Calculated properties

r2SCAN run on Al3 Ge1 Ni12 (P4/mmm) finished: V_zz(Ge) = 0.84 ×10²¹ V/m², asymmetry parameter η of the Ge EFG tensor = 0.00, Ge quadrupolar coupling constant C_Q (absolute value) = 4.00 MHz, highest Ge NQR frequency = 0.667 MHz
r2SCAN+rVV10 run on Br6 K2 Na1 Pm1 (P21/c) finished: V_zz(K) = -0.75 ×10²¹ V/m², asymmetry parameter η of the K EFG tensor = 0.54, K quadrupolar coupling constant C_Q (absolute value) = 1.10 MHz, highest K NQR frequency = 0.576 MHz, V_zz(Na) = 0.167 ×10²¹ V/m², asymmetry parameter η of the Na EFG tensor = 0.65
r2SCAN+rVV10 run on C10H16BrN2O2S4Sb (P-1) finished: V_zz(Sb) = -18.8 ×10²¹ V/m², asymmetry parameter η of the Sb EFG tensor = 0.07, Sb quadrupolar coupling constant C_Q (absolute value) = 247 MHz, highest Sb NQR frequency = 73.9 MHz, V_zz(Br) = 23.8 ×10²¹ V/m², asymmetry parameter η of the Br EFG tensor = 0.14
r2SCAN run on As1 Cu1 Sc2 (P21/m) finished: V_zz(Cu) = 3.45 ×10²¹ V/m², asymmetry parameter η of the Cu EFG tensor = 0.68, Cu quadrupolar coupling constant C_Q (absolute value) = 18.4 MHz, highest Cu NQR frequency = 9.86 MHz, V_zz(As) = 1.65 ×10²¹ V/m², asymmetry parameter η of the As EFG tensor = 0.38
r2SCAN run on Co1 Mg1 Y1 (C2/m) finished: V_zz(Co) = -4.23 ×10²¹ V/m², asymmetry parameter η of the Co EFG tensor = 0.00, Co quadrupolar coupling constant C_Q (absolute value) = 42.9 MHz, highest Co NQR frequency = 9.20 MHz
r2SCAN run on Al1 N1 Sc2 Zr1 (P4/mmm) finished: V_zz(N) = -0.49 ×10²¹ V/m², asymmetry parameter η of the N EFG tensor = 0.00, N quadrupolar coupling constant C_Q (absolute value) = 0.243 MHz, highest N NQR frequency = 0.183 MHz
r2SCAN run on As1 Ir1 La1 O1 (P4/nmm) finished: V_zz(La) = 3.88 ×10²¹ V/m², asymmetry parameter η of the La EFG tensor = 0.00, La quadrupolar coupling constant C_Q (absolute value) = 19.3 MHz, highest La NQR frequency = 4.14 MHz, V_zz(As) = -7.35 ×10²¹ V/m², asymmetry parameter η of the As EFG tensor = 0.00
r2SCAN run on Tl6WO12 (R-3) finished: V_zz(Tl) = -31.7 ×10²¹ V/m², asymmetry parameter η of the Tl EFG tensor = 0.61, V_zz(W) = 6.02 ×10²¹ V/m², asymmetry parameter η of the W EFG tensor = 0.00
r2SCAN run on Ca2 Pd2 Zn15 (R-3m) finished: V_zz(Ca) = -0.53 ×10²¹ V/m², asymmetry parameter η of the Ca EFG tensor = 0.00, Ca quadrupolar coupling constant C_Q (absolute value) = 0.519 MHz, highest Ca NQR frequency = 0.111 MHz, V_zz(Pd) = 1.65 ×10²¹ V/m², asymmetry parameter η of the Pd EFG tensor = 0.00
r2SCAN+rVV10 run on Ag1 Br8 K4 Rb3 (C2/m) finished: V_zz(Ag) = 4.42 ×10²¹ V/m², asymmetry parameter η of the Ag EFG tensor = 0.12
r2SCAN run on Ag1 As3 Ca2 Pd4 (P-4m2) finished: V_zz(Ca) = 0.70 ×10²¹ V/m², asymmetry parameter η of the Ca EFG tensor = 0.43, Ca quadrupolar coupling constant C_Q (absolute value) = 0.686 MHz, highest Ca NQR frequency = 0.144 MHz, V_zz(Ag) = 3.81 ×10²¹ V/m², asymmetry parameter η of the Ag EFG tensor = 0.00
r2SCAN run on Hf2CS MAX phase finished: V_zz(Hf) = 3.28 ×10²¹ V/m², asymmetry parameter η of the Hf EFG tensor = 0.00, Hf quadrupolar coupling constant C_Q (absolute value) = 267 MHz, highest Hf NQR frequency = 57.2 MHz, V_zz(C) = 0.41 ×10²¹ V/m², asymmetry parameter η of the C EFG tensor = 0.00